Calculated properties

According to rVV10, MnGeTe₃ in R3̄ has an E_f of -0.07 eV atom⁻¹.
According to SevenNet-0 (machine-learned potential), RhMo₃ in Pm3̄n has an E_f of -0.16 eV atom⁻¹.
At the PET-OMat-S (machine-learned potential) level, Ni₃Pd₃Co in Imm2 shows an E_f of 0.03 eV atom⁻¹.
According to SevenNet-0 (machine-learned potential), Ni₃FeMn₄Ge₄ in Imm2 has an E_f of -0.22 eV atom⁻¹.
According to SevenNet-l3i5 (machine-learned potential), Ni₂GeSi in P2₁/m has an E_f of -0.41 eV atom⁻¹.
At the DFT (r2SCAN) level, CdZnSiF₈ in Cm shows an E_f of -2.88 eV atom⁻¹.
According to DFT (LDA), Ga₂Al₂TeSeS₂ in Cm has an E_f of -0.62 eV atom⁻¹.
According to DFT-PBEsol, YPt2Sn in P63/mmc has an E_f of -1.02 eV atom⁻¹.
At the DFT (r2SCAN) level, Sn₃In₃Ag₂ in C222 shows an E_f of 0.14 eV atom⁻¹.
At the PET-OMat-S (machine-learned potential) level, Pd₃TiSr₂As₄ in P4̄m2 shows an E_f of -0.83 eV atom⁻¹.
According to DFT (r2SCAN), CoSeS in P213 has an E_f of -0.31 eV atom⁻¹.
According to DFT-PBEsol, Co2Si3Ge in Pn-3m has an E_f of -0.46 eV atom⁻¹.
According to hybrid DFT (HSE06), ZnMg₄STe₄ in P1 has an E_f of -1.02 eV atom⁻¹.
At the hybrid DFT (HSE06) level, Sn₃SiO₈ in P3m1 shows an E_f of -1.67 eV atom⁻¹.
At the DFT-PBEsol level, CuNiYLa in F4̄3m shows an E_f of -0.19 eV atom⁻¹.
At the hybrid DFT (HSE06) level, TiZr₃N₄ in I4/mmm (remark: doubtful: it includes the strain energy of another functional's geometry) shows an E_f of -1.79 eV atom⁻¹.
According to PET-OMat-S (machine-learned potential), GaAl₄Sb₃Se₃ in Pmm2 has an E_f of -0.43 eV atom⁻¹.
According to DFT (r2SCAN), CsS3 in P-1 has an E_f of -0.69 eV atom⁻¹.
According to BEEF-vdW, cobalt monosilicide in C2/m has an E_f of -0.42 eV atom⁻¹. Experiment gives CoSi (P213) a formation enthalpy of -100 kJ/mol (298 K).
According to optB86b-vdW, tin sesquiselenide in Pnma (remark: doubtful: it includes the strain energy of another functional's geometry) has an E_f of -0.40 eV atom⁻¹.
According to DFT (r2SCAN), Zn₂MgSr in R3̄m (remark: doubtful: it includes the strain energy of another functional's geometry) has an E_f of -0.17 eV atom⁻¹.
According to MS-PBEl, a two-dimensional structure of SnAsSe₃ in P6₃mc (1L) (remark: doubtful: it includes the strain energy of another functional's geometry) has an E_f of -0.16 eV atom⁻¹.
At the TM level, ZrSnS3Se in Cm (remark: doubtful: it includes the strain energy of another functional's geometry) shows an E_f of -1.00 eV atom⁻¹.
At the DFT-PBEsol level, FeNb₂B₂ in P4/mbm shows an E_f of -0.68 eV atom⁻¹.